compound; space group; theory; spacing between the uppermost valence band and the next one of like spin [eV]
Li5PuO5; C2/m; DFT (r2SCAN); 0.08